Relaxed structures from a DFT study of an adlayer of TiCp on Si/Ti-terminated C54-TiSi2(131) (axes a < b < c)

They can include metastable forms and reference structures, such as a clean host or a free molecule. Learned potentials proposed many of the starting structures, and made any amorphous part.

A slab (C15H15Si80Ti43, net moment 1.3 μB), relaxed in rev-vdW-DF2 with the first 60 atoms held:
153
Lattice="15.1954 0 0 -5.8496 12.1247 0 0 0 27.5" pbc="T T F"
Si 11.738 0.119 6.04
Si 14.413 0.924 6
Ti 1.853 1.734 6.02
Si 4.489 2.544 6.04
Si 7.165 3.349 6
Ti 9.801 4.159 6.02
Si 12.437 4.969 6.04
Si -0.084 5.774 6
Ti 2.553 6.584 6.02
Si 5.189 7.394 6.04
Si 7.864 8.199 6
Ti 10.5 9.009 6.02
Si -2.059 9.819 6.04
Si 0.616 10.623 6
Ti 3.252 11.434 6.02
Si 3.791 0.17 6.575
Ti 6.427 0.98 6.595
Si 9.063 1.79 6.615
Si 11.738 2.595 6.575
Ti -0.821 3.405 6.595
Si 1.815 4.215 6.615
Si 4.49 5.019 6.575
Ti 7.126 5.83 6.595
Si 9.763 6.64 6.615
Si -2.758 7.444 6.575
Ti -0.122 8.255 6.595
Si 2.514 9.065 6.615
Si 5.189 9.869 6.575
Ti 7.826 10.679 6.595
Si -4.734 11.49 6.615
Si 10.264 0.332 8.302
Ti 12.9 1.142 8.322
Si 0.341 1.952 8.342
Si 3.016 2.757 8.302
Ti 5.652 3.567 8.322
Si 8.288 4.377 8.342
Si 10.963 5.181 8.302
Ti -1.596 5.992 8.322
Si 1.04 6.802 8.342
Si 3.715 7.606 8.302
Ti 6.351 8.417 8.322
Si 8.988 9.227 8.342
Si -3.533 10.031 8.302
Ti -0.897 10.842 8.322
Si 1.74 11.652 8.342
Ti 2.279 0.388 8.898
Si 4.915 1.198 8.918
Si 7.59 2.002 8.878
Ti 10.226 2.812 8.898
Si 12.862 3.623 8.918
Si 0.342 4.427 8.878
Ti 2.978 5.237 8.898
Si 5.614 6.048 8.918
Si 8.289 6.852 8.878
Ti 10.925 7.662 8.898
Si -1.634 8.473 8.918
Si 1.041 9.277 8.878
Ti 3.677 10.087 8.898
Si 6.313 10.898 8.918
Si 8.988 11.702 8.878
Si 14.036 2.15 10.606
Si 4.131 3.793 10.643
Si 6.81 4.581 10.595
Si -0.427 7 10.605
Si 7.497 9.432 10.609
Si 0.261 11.849 10.623
Ti 8.723 0.552 10.677
Si 11.351 1.375 10.691
Ti 1.47 2.975 10.687
Ti 9.411 5.419 10.714
Si 12.089 6.231 10.652
Ti 2.174 7.831 10.672
Si 4.801 8.64 10.687
Ti 10.109 10.264 10.703
Si -2.411 11.075 10.658
Si 3.448 1.443 11.197
Ti 6.068 2.211 11.194
Si 11.393 3.882 11.186
Ti -1.167 4.636 11.193
Si 4.135 6.286 11.181
Ti 6.773 7.063 11.222
Si -3.113 8.724 11.205
Ti -0.47 9.475 11.209
Si 4.838 11.14 11.178
Ti 7.468 11.91 11.23
Si 0.718 0.618 11.272
Si 8.679 3.036 11.28
Si 1.447 5.455 11.286
Si 9.381 7.903 11.312
Si 2.131 10.303 11.28
Ti 5.298 4.779 12.83
Ti 12.523 2.366 12.872
Si 10.766 6.447 12.936
Ti -1.946 7.22 12.859
Ti 5.969 9.638 12.854
Si -3.731 11.253 12.86
Ti -1.258 12.07 12.897
Si 7.167 0.73 12.967
Si 9.997 1.58 12.964
Si -0.119 3.163 13.007
Si 2.815 3.965 12.955
Si 0.629 7.997 12.986
Si 3.442 8.817 12.983
Si 7.817 5.596 13.057
Si 8.531 10.479 13.089
Si 7.202 3.18 13.442
Ti 1.918 1.64 13.467
Ti 9.867 4.12 13.481
Si 12.597 4.806 13.475
Ti 2.638 6.418 13.494
Si 5.287 7.211 13.488
Ti 10.576 8.94 13.549
Si -1.863 9.65 13.521
Si 0.692 10.463 13.498
Ti 3.346 11.334 13.451
Si 5.978 12.074 13.485
Si 4.659 2.393 13.558
Si -0.075 5.651 13.569
Si 7.852 8.097 13.616
Si 14.414 0.882 13.728
Ti 1.333 4.135 15.032
Ti 9.336 6.516 15.023
Ti -5.019 11.478 14.999
H 9.906 3.441 15.549
H 3.018 6.802 15.602
H 10.641 8.432 15.559
C 9.681 4.454 15.958
C 2.509 5.888 15.985
C 10.419 9.481 15.96
H 4.199 4.409 16.083
H 7.438 4.422 16.131
H 8.17 9.541 16.119
C 3.193 4.693 16.389
C 8.383 4.887 16.405
H 11.728 5.246 16.438
C 9.133 9.955 16.41
H 0.467 6.658 16.527
H -2.706 10.208 16.45
C 10.651 5.314 16.576
C 1.216 5.874 16.609
C -3.78 10.303 16.594
C 2.311 3.927 17.18
C 8.556 6.036 17.21
C 9.345 11.102 17.209
C 1.089 4.654 17.314
C 9.957 6.298 17.313
C -4.445 11.316 17.32
H 2.522 2.946 17.6
H 8.566 11.726 17.642
H 7.762 6.628 17.66
H 1.885 0.005 17.86
H 0.204 4.319 17.854
H 10.408 7.129 17.851

A slab (C20H20Si80Ti44, net moment 1 μB), relaxed in rev-vdW-DF2 with the first 60 atoms held:
164
Lattice="15.1954 0 0 -5.8496 12.1247 0 0 0 27.5" pbc="T T F"
Si 11.738 0.119 6.04
Si 14.413 0.924 6
Ti 1.853 1.734 6.02
Si 4.489 2.544 6.04
Si 7.165 3.349 6
Ti 9.801 4.159 6.02
Si 12.437 4.969 6.04
Si -0.084 5.774 6
Ti 2.553 6.584 6.02
Si 5.189 7.394 6.04
Si 7.864 8.199 6
Ti 10.5 9.009 6.02
Si -2.059 9.819 6.04
Si 0.616 10.623 6
Ti 3.252 11.434 6.02
Si 3.791 0.17 6.575
Ti 6.427 0.98 6.595
Si 9.063 1.79 6.615
Si 11.738 2.595 6.575
Ti -0.821 3.405 6.595
Si 1.815 4.215 6.615
Si 4.49 5.019 6.575
Ti 7.126 5.83 6.595
Si 9.763 6.64 6.615
Si -2.758 7.444 6.575
Ti -0.122 8.255 6.595
Si 2.514 9.065 6.615
Si 5.189 9.869 6.575
Ti 7.826 10.679 6.595
Si -4.734 11.49 6.615
Si 10.264 0.332 8.302
Ti 12.9 1.142 8.322
Si 0.341 1.952 8.342
Si 3.016 2.757 8.302
Ti 5.652 3.567 8.322
Si 8.288 4.377 8.342
Si 10.963 5.181 8.302
Ti -1.596 5.992 8.322
Si 1.04 6.802 8.342
Si 3.715 7.606 8.302
Ti 6.351 8.417 8.322
Si 8.988 9.227 8.342
Si -3.533 10.031 8.302
Ti -0.897 10.842 8.322
Si 1.74 11.652 8.342
Ti 2.279 0.388 8.898
Si 4.915 1.198 8.918
Si 7.59 2.002 8.878
Ti 10.226 2.812 8.898
Si 12.862 3.623 8.918
Si 0.342 4.427 8.878
Ti 2.978 5.237 8.898
Si 5.614 6.048 8.918
Si 8.289 6.852 8.878
Ti 10.925 7.662 8.898
Si -1.634 8.473 8.918
Si 1.041 9.277 8.878
Ti 3.677 10.087 8.898
Si 6.313 10.898 8.918
Si 8.988 11.702 8.878
Si 11.388 1.372 10.65
Si 14.058 2.157 10.596
Si 4.134 3.778 10.634
Si 6.805 4.576 10.598
Si -0.436 6.997 10.612
Si 7.489 9.425 10.61
Si 0.251 11.849 10.604
Ti 8.711 0.563 10.709
Ti 1.466 2.981 10.684
Ti 9.411 5.413 10.699
Si 12.076 6.218 10.651
Ti 2.176 7.823 10.675
Si 4.794 8.641 10.695
Ti 10.108 10.26 10.707
Si -2.429 11.068 10.659
Si 3.436 1.433 11.199
Ti 6.08 2.208 11.209
Si 11.382 3.872 11.202
Ti -1.169 4.638 11.221
Si 4.142 6.274 11.169
Ti 6.763 7.057 11.234
Si -3.114 8.711 11.2
Ti -0.48 9.477 11.191
Si 4.843 11.152 11.19
Ti 7.484 11.913 11.214
Si 0.733 0.619 11.303
Si 8.689 3.046 11.291
Si 1.436 5.456 11.259
Si 9.371 7.891 11.297
Si 2.126 10.308 11.281
Si 2.804 3.96 12.84
Ti 5.279 4.764 12.848
Si 10.059 1.582 12.931
Ti 12.551 2.352 12.851
Si 10.751 6.42 12.918
Ti -1.951 7.197 12.861
Ti 5.959 9.63 12.871
Si -3.732 11.256 12.917
Ti -1.259 12.039 12.868
Si 0.61 8.002 12.977
Si 3.442 8.847 12.964
Si 7.109 0.733 13.057
Si -0.117 3.2 13.086
Si 7.807 5.584 13.067
Si 8.491 10.439 13.083
Si 0.658 10.44 13.447
Ti 1.924 1.644 13.538
Si 4.643 2.346 13.496
Ti 9.872 4.078 13.536
Si 12.595 4.78 13.479
Ti 2.632 6.443 13.465
Si 5.26 7.203 13.496
Ti 10.566 8.924 13.531
Si -1.875 9.636 13.509
Ti 3.313 11.384 13.479
Si 6.043 12.065 13.485
Si 14.426 0.813 13.594
Si 7.157 3.208 13.585
Si 7.832 8.065 13.599
Si -0.054 5.74 13.768
Ti 8.642 1.659 15.03
Ti 1.519 4.136 14.984
Ti 9.351 6.537 15.034
Ti -5.131 11.37 15.025
H 2.001 1.108 15.549
H 9.914 3.484 15.486
H 10.624 8.328 15.491
H 3.273 10.688 15.534
C 9.649 4.526 15.905
C 10.354 9.366 15.914
C 1.77 2.153 15.96
C 3.086 11.707 15.95
H -0.476 2.214 16.143
H 7.395 4.552 16.062
H 8.102 9.399 16.076
H 0.845 11.749 16.138
C 7.656 0.054 16.411
H 11.011 0.306 16.416
C 0.491 2.627 16.426
H 3.845 2.885 16.414
C 8.354 4.96 16.379
H 11.71 5.256 16.438
C 9.061 9.809 16.386
H -2.778 10.09 16.439
C 9.938 0.407 16.565
C 2.773 2.981 16.576
C 10.633 5.332 16.583
C -3.853 10.173 16.585
C 7.874 1.193 17.22
C 0.711 3.78 17.214
C 8.55 6.071 17.234
C 9.264 10.926 17.231
C 9.283 1.41 17.311
C 2.118 4 17.303
C 9.952 6.295 17.357
C -4.529 11.146 17.351
H 7.104 1.808 17.681
H -0.061 4.408 17.653
H 7.767 6.665 17.7
H 8.483 11.524 17.697
H 9.766 2.224 17.848
H 2.602 4.818 17.833
H 10.417 7.099 17.926
H -4.06 11.951 17.915

A slab (C20H20Si80Ti44, net moment 1.3 μB), relaxed in rev-vdW-DF2 with the first 60 atoms held:
164
Lattice="15.1954 0 0 -5.8496 12.1247 0 0 0 27.5" pbc="T T F"
Si 11.738 0.119 6.04
Si 14.413 0.924 6
Ti 1.853 1.734 6.02
Si 4.489 2.544 6.04
Si 7.165 3.349 6
Ti 9.801 4.159 6.02
Si 12.437 4.969 6.04
Si -0.084 5.774 6
Ti 2.553 6.584 6.02
Si 5.189 7.394 6.04
Si 7.864 8.199 6
Ti 10.5 9.009 6.02
Si -2.059 9.819 6.04
Si 0.616 10.623 6
Ti 3.252 11.434 6.02
Si 3.791 0.17 6.575
Ti 6.427 0.98 6.595
Si 9.063 1.79 6.615
Si 11.738 2.595 6.575
Ti -0.821 3.405 6.595
Si 1.815 4.215 6.615
Si 4.49 5.019 6.575
Ti 7.126 5.83 6.595
Si 9.763 6.64 6.615
Si -2.758 7.444 6.575
Ti -0.122 8.255 6.595
Si 2.514 9.065 6.615
Si 5.189 9.869 6.575
Ti 7.826 10.679 6.595
Si -4.734 11.49 6.615
Si 10.264 0.332 8.302
Ti 12.9 1.142 8.322
Si 0.341 1.952 8.342
Si 3.016 2.757 8.302
Ti 5.652 3.567 8.322
Si 8.288 4.377 8.342
Si 10.963 5.181 8.302
Ti -1.596 5.992 8.322
Si 1.04 6.802 8.342
Si 3.715 7.606 8.302
Ti 6.351 8.417 8.322
Si 8.988 9.227 8.342
Si -3.533 10.031 8.302
Ti -0.897 10.842 8.322
Si 1.74 11.652 8.342
Ti 2.279 0.388 8.898
Si 4.915 1.198 8.918
Si 7.59 2.002 8.878
Ti 10.226 2.812 8.898
Si 12.862 3.623 8.918
Si 0.342 4.427 8.878
Ti 2.978 5.237 8.898
Si 5.614 6.048 8.918
Si 8.289 6.852 8.878
Ti 10.925 7.662 8.898
Si -1.634 8.473 8.918
Si 1.041 9.277 8.878
Ti 3.677 10.087 8.898
Si 6.313 10.898 8.918
Si 8.988 11.702 8.878
Si 14.065 2.144 10.605
Si 6.794 4.579 10.611
Si -0.446 6.999 10.613
Si 4.836 8.647 10.648
Si 7.502 9.425 10.593
Si -2.413 11.06 10.635
Si 0.265 11.854 10.59
Ti 8.713 0.567 10.701
Si 11.377 1.37 10.652
Ti 1.471 2.982 10.677
Si 4.091 3.796 10.706
Ti 9.409 5.409 10.698
Si 12.077 6.219 10.654
Ti 2.161 7.838 10.715
Ti 10.12 10.251 10.679
Si 3.432 1.435 11.182
Ti 6.07 2.212 11.231
Si 11.381 3.863 11.201
Ti -1.175 4.622 11.199
Si 4.142 6.301 11.194
Ti 6.781 7.062 11.21
Si -3.103 8.717 11.192
Ti -0.474 9.489 11.22
Si 4.833 11.144 11.195
Ti 7.472 11.907 11.2
Si 0.748 0.603 11.283
Si 8.674 3.046 11.31
Si 1.437 5.452 11.294
Si 9.372 7.89 11.261
Si 2.139 10.323 11.294
Ti -1.254 12.044 12.82
Si 10.06 1.577 12.921
Ti 12.542 2.359 12.858
Ti 5.271 4.786 12.869
Si 10.756 6.393 12.854
Ti -1.969 7.201 12.88
Si 3.513 8.862 12.939
Ti 6.007 9.629 12.851
Si -3.748 11.241 12.948
Si -0.079 3.143 12.994
Si 2.739 3.985 13.049
Si 8.54 10.438 13
Si 7.117 0.744 13.067
Si 7.828 5.631 13.09
Si 0.561 8.009 13.062
Ti 1.932 1.567 13.492
Si 4.562 2.358 13.483
Ti 9.873 4.08 13.547
Si 12.63 4.79 13.524
Si -0.044 5.593 13.453
Ti 2.623 6.536 13.485
Si 5.351 7.22 13.475
Ti 10.562 8.906 13.466
Si -1.936 9.638 13.532
Ti 3.325 11.358 13.538
Si 6.041 12.065 13.479
Si 14.412 0.795 13.586
Si 7.148 3.246 13.613
Si 0.603 10.491 13.594
Si 7.883 8.15 13.729
Ti 8.655 1.691 15.027
Ti 9.486 6.613 15.002
Ti 2.087 8.941 15.034
Ti -5.212 11.405 15.038
H 2.639 5.86 15.541
H 3.364 10.77 15.495
H 2.29 1.97 15.595
H 9.935 3.566 15.554
C 3.1 11.812 15.914
C 1.808 1.042 15.983
C 9.709 4.616 15.958
C 2.418 6.873 15.955
H -2.323 11.719 16.029
H 7.46 4.687 16.114
H 0.173 6.855 16.115
H 0.847 11.835 16.064
C 7.653 0.124 16.381
H 11.007 0.425 16.445
C 8.425 5.096 16.409
C 1.12 7.31 16.399
H 4.467 7.654 16.448
C -3.327 11.98 16.359
H 11.782 5.329 16.458
C 9.931 0.5 16.588
C 0.53 0.998 16.634
H -0.236 1.769 16.575
C 10.708 5.43 16.6
C 3.389 7.724 16.584
C 7.845 1.241 17.229
C 8.641 6.239 17.212
C 1.295 8.453 17.212
C -4.178 11.19 17.16
C 10.047 6.445 17.328
C 2.697 8.706 17.324
C -5.41 11.893 17.33
C 9.246 1.468 17.354
H 7.865 6.866 17.647
H -3.941 10.207 17.562
H 7.059 1.836 17.689
H 0.503 9.048 17.661
H 9.708 2.276 17.92
H 10.53 7.253 17.873
H 3.149 9.533 17.869
H 8.921 11.537 17.887

A slab (C20H20Si80Ti44, net moment 1.3 μB), relaxed in rev-vdW-DF2 with the first 60 atoms held:
164
Lattice="15.1954 0 0 -5.8496 12.1247 0 0 0 27.5" pbc="T T F"
Si 11.738 0.119 6.04
Si 14.413 0.924 6
Ti 1.853 1.734 6.02
Si 4.489 2.544 6.04
Si 7.165 3.349 6
Ti 9.801 4.159 6.02
Si 12.437 4.969 6.04
Si -0.084 5.774 6
Ti 2.553 6.584 6.02
Si 5.189 7.394 6.04
Si 7.864 8.199 6
Ti 10.5 9.009 6.02
Si -2.059 9.819 6.04
Si 0.616 10.623 6
Ti 3.252 11.434 6.02
Si 3.791 0.17 6.575
Ti 6.427 0.98 6.595
Si 9.063 1.79 6.615
Si 11.738 2.595 6.575
Ti -0.821 3.405 6.595
Si 1.815 4.215 6.615
Si 4.49 5.019 6.575
Ti 7.126 5.83 6.595
Si 9.763 6.64 6.615
Si -2.758 7.444 6.575
Ti -0.122 8.255 6.595
Si 2.514 9.065 6.615
Si 5.189 9.869 6.575
Ti 7.826 10.679 6.595
Si -4.734 11.49 6.615
Si 10.264 0.332 8.302
Ti 12.9 1.142 8.322
Si 0.341 1.952 8.342
Si 3.016 2.757 8.302
Ti 5.652 3.567 8.322
Si 8.288 4.377 8.342
Si 10.963 5.181 8.302
Ti -1.596 5.992 8.322
Si 1.04 6.802 8.342
Si 3.715 7.606 8.302
Ti 6.351 8.417 8.322
Si 8.988 9.227 8.342
Si -3.533 10.031 8.302
Ti -0.897 10.842 8.322
Si 1.74 11.652 8.342
Ti 2.279 0.388 8.898
Si 4.915 1.198 8.918
Si 7.59 2.002 8.878
Ti 10.226 2.812 8.898
Si 12.862 3.623 8.918
Si 0.342 4.427 8.878
Ti 2.978 5.237 8.898
Si 5.614 6.048 8.918
Si 8.289 6.852 8.878
Ti 10.925 7.662 8.898
Si -1.634 8.473 8.918
Si 1.041 9.277 8.878
Ti 3.677 10.087 8.898
Si 6.313 10.898 8.918
Si 8.988 11.702 8.878
Si 14.042 2.154 10.611
Si 6.803 4.574 10.613
Si 12.083 6.221 10.648
Si -0.445 7 10.593
Si 4.836 8.635 10.635
Si 7.514 9.429 10.589
Si 0.269 11.844 10.605
Ti 8.719 0.557 10.677
Si 11.34 1.371 10.706
Ti 1.462 2.984 10.698
Si 4.13 3.795 10.654
Ti 9.409 5.413 10.715
Ti 2.172 7.826 10.679
Ti 10.111 10.267 10.701
Si -2.42 11.07 10.652
Si 3.434 1.439 11.201
Ti 6.073 2.197 11.199
Si 11.39 3.876 11.195
Ti -1.167 4.637 11.21
Si 4.146 6.293 11.192
Ti 6.774 7.064 11.22
Si -3.114 8.72 11.195
Ti -0.476 9.482 11.2
Si 4.83 11.135 11.181
Ti 7.469 11.911 11.231
Si 0.728 0.621 11.309
Si 8.686 3.027 11.295
Si 1.425 5.465 11.261
Si 9.387 7.898 11.294
Si 2.146 10.302 11.283
Ti 5.995 9.619 12.819
Ti 12.52 2.361 12.869
Si 2.809 3.969 12.855
Ti 5.279 4.777 12.879
Si 10.761 6.437 12.938
Ti -1.941 7.204 12.851
Si 3.501 8.817 12.948
Si -3.737 11.278 12.921
Ti -1.255 12.059 12.858
Si 7.17 0.719 12.994
Si 0.593 8.013 13.002
Si 9.987 1.561 13.051
Si -0.119 3.206 13.09
Si 7.81 5.584 13.062
Si 8.516 10.443 13.066
Ti 1.926 1.656 13.546
Si 4.683 2.366 13.522
Si 7.203 3.168 13.452
Ti 9.871 4.112 13.487
Si 12.598 4.796 13.475
Ti 2.615 6.482 13.466
Si 5.312 7.214 13.532
Ti 10.574 8.934 13.538
Si -1.907 9.64 13.478
Ti 3.331 11.267 13.491
Si 5.961 12.058 13.482
Si 14.399 0.822 13.613
Si 7.851 8.066 13.596
Si 0.615 10.495 13.586
Si -0.064 5.726 13.73
Ti 1.538 4.187 15.003
Ti 9.336 6.514 15.034
Ti 2.037 8.984 15.038
Ti -5.141 11.389 15.027
H 9.875 3.431 15.54
H 10.621 8.345 15.498
H 2.002 1.143 15.554
H 3.714 11.659 15.589
C 10.354 9.385 15.917
C 1.77 2.19 15.959
C 9.658 4.445 15.955
C 3.216 10.74 15.979
H -0.48 2.246 16.107
H 7.413 4.438 16.115
H 4.918 9.272 16.051
H 8.101 9.4 16.065
C 0.482 2.661 16.405
C 8.363 4.888 16.4
H 11.711 5.215 16.448
C 3.914 9.548 16.37
C 9.056 9.818 16.381
H 3.837 2.916 16.465
H -2.786 10.128 16.451
H 1.177 11.495 16.55
C 2.762 3.01 16.604
C 10.634 5.291 16.584
C -3.864 10.201 16.592
C 1.933 10.717 16.621
C 0.687 3.805 17.21
C 8.544 6.03 17.213
C 3.048 8.774 17.172
C 9.243 10.936 17.229
C 2.092 4.02 17.33
C 9.947 6.276 17.325
C 1.823 9.494 17.325
C -4.552 11.168 17.356
H -0.094 4.426 17.642
H 3.269 7.793 17.584
H 7.755 6.628 17.663
H 8.455 11.528 17.687
H 2.567 4.831 17.878
H 10.404 7.1 17.87
H 0.949 9.151 17.877
H -4.093 11.977 17.922

A slab (C20H20Si80Ti44, net moment 1.1 μB), relaxed in rev-vdW-DF2 with the first 60 atoms held:
164
Lattice="15.1954 0 0 -5.8496 12.1247 0 0 0 27.5" pbc="T T F"
Si 11.738 0.119 6.04
Si 14.413 0.924 6
Ti 1.853 1.734 6.02
Si 4.489 2.544 6.04
Si 7.165 3.349 6
Ti 9.801 4.159 6.02
Si 12.437 4.969 6.04
Si -0.084 5.774 6
Ti 2.553 6.584 6.02
Si 5.189 7.394 6.04
Si 7.864 8.199 6
Ti 10.5 9.009 6.02
Si -2.059 9.819 6.04
Si 0.616 10.623 6
Ti 3.252 11.434 6.02
Si 3.791 0.17 6.575
Ti 6.427 0.98 6.595
Si 9.063 1.79 6.615
Si 11.738 2.595 6.575
Ti -0.821 3.405 6.595
Si 1.815 4.215 6.615
Si 4.49 5.019 6.575
Ti 7.126 5.83 6.595
Si 9.763 6.64 6.615
Si -2.758 7.444 6.575
Ti -0.122 8.255 6.595
Si 2.514 9.065 6.615
Si 5.189 9.869 6.575
Ti 7.826 10.679 6.595
Si -4.734 11.49 6.615
Si 10.264 0.332 8.302
Ti 12.9 1.142 8.322
Si 0.341 1.952 8.342
Si 3.016 2.757 8.302
Ti 5.652 3.567 8.322
Si 8.288 4.377 8.342
Si 10.963 5.181 8.302
Ti -1.596 5.992 8.322
Si 1.04 6.802 8.342
Si 3.715 7.606 8.302
Ti 6.351 8.417 8.322
Si 8.988 9.227 8.342
Si -3.533 10.031 8.302
Ti -0.897 10.842 8.322
Si 1.74 11.652 8.342
Ti 2.279 0.388 8.898
Si 4.915 1.198 8.918
Si 7.59 2.002 8.878
Ti 10.226 2.812 8.898
Si 12.862 3.623 8.918
Si 0.342 4.427 8.878
Ti 2.978 5.237 8.898
Si 5.614 6.048 8.918
Si 8.289 6.852 8.878
Ti 10.925 7.662 8.898
Si -1.634 8.473 8.918
Si 1.041 9.277 8.878
Ti 3.677 10.087 8.898
Si 6.313 10.898 8.918
Si 8.988 11.702 8.878
Si 11.393 1.378 10.646
Si 14.066 2.149 10.593
Si 4.129 3.789 10.644
Si 6.812 4.573 10.589
Si -0.425 6.997 10.608
Si 7.492 9.423 10.611
Si 0.261 11.847 10.594
Ti 8.719 0.562 10.682
Ti 1.467 2.983 10.698
Ti 9.412 5.415 10.7
Si 12.081 6.227 10.657
Ti 2.176 7.836 10.679
Si 4.802 8.651 10.701
Ti 10.11 10.26 10.709
Si -2.424 11.073 10.666
Si 3.441 1.441 11.195
Ti 6.076 2.206 11.199
Si 11.382 3.886 11.199
Ti -1.167 4.629 11.223
Si 4.142 6.286 11.162
Ti 6.773 7.046 11.22
Si -3.111 8.723 11.199
Ti -0.47 9.48 11.205
Si 4.84 11.162 11.189
Ti 7.477 11.905 11.225
Si 0.748 0.61 11.292
Si 8.693 3.04 11.277
Si 1.452 5.457 11.281
Si 9.386 7.886 11.289
Si 2.131 10.314 11.281
Ti 12.557 2.382 12.831
Ti 5.295 4.792 12.823
Ti -1.95 7.227 12.847
Si 10.066 1.579 12.919
Ti 5.965 9.666 12.867
Ti -1.236 12.062 12.856
Si 7.15 0.732 13.01
Si 2.806 3.971 12.97
Si 10.76 6.407 12.976
Si 0.635 8.011 12.981
Si 3.449 8.84 13
Si -3.723 11.25 12.985
Si -0.082 3.184 13.076
Si 7.848 5.583 13.062
Si 8.537 10.438 13.073
Si 14.396 0.806 13.548
Ti 1.931 1.629 13.524
Si 4.643 2.38 13.508
Ti 9.863 4.055 13.536
Si 12.592 4.807 13.524
Ti 2.651 6.438 13.47
Si 5.287 7.231 13.481
Ti 10.572 8.906 13.523
Si -1.863 9.663 13.543
Si 0.683 10.462 13.499
Ti 3.332 11.379 13.481
Si 6.02 12.102 13.541
Si 7.139 3.213 13.554
Si -0.082 5.687 13.595
Si 7.81 8.075 13.56
Ti 8.614 1.762 15.012
Ti 1.387 4.309 15.087
Ti 9.306 6.728 15.059
Ti -5.19 11.567 15.074
H 2.185 2.192 15.445
H 10.143 4.488 15.539
H 2.922 7.072 15.487
H -4.382 9.482 15.453
C 1.648 1.261 15.87
C 9.67 3.523 15.932
C 2.461 6.152 15.923
C 10.286 8.544 15.876
H 11.45 2.153 16.041
H 4.226 4.778 16.146
H -0.47 1.969 16.236
H -3.123 7.215 16.208
H -2.437 12.038 16.25
H 8.162 9.215 16.281
C 10.436 2.384 16.364
C 3.204 5.027 16.422
H 0.383 6.864 16.409
C 2.381 0.177 16.48
C 0.325 1.259 16.456
H 7.582 4.168 16.495
C 1.163 6.119 16.543
C 11.04 7.458 16.454
C 8.972 8.515 16.479
C 8.393 3.449 16.594
C 9.61 1.579 17.18
C 0.234 0.133 17.311
C 8.351 2.235 17.322
C 2.351 4.278 17.259
C 1.091 4.946 17.333
C 10.175 6.725 17.295
C 8.905 7.371 17.313
C -4.353 11.599 17.325
H 9.884 0.621 17.616
H 2.599 3.338 17.748
H 10.425 5.806 17.822
H 7.497 1.855 17.879
H 0.224 4.604 17.895
H 8.028 7.033 17.861
H -4.122 10.685 17.869
H 8.691 11.938 17.853
